Calculated properties

CuAu-I ordered InGaAs2 (P-4m2), vacancy of In, an ordered alloy, in its lowest form at each charge; HSE06 (remark: it may have changed its form; not checked against measurements); formation energy at +2% (001) biaxial strain relative to the unstrained crystal, charge state -2, Fermi level at the valence band maximum: 300 meV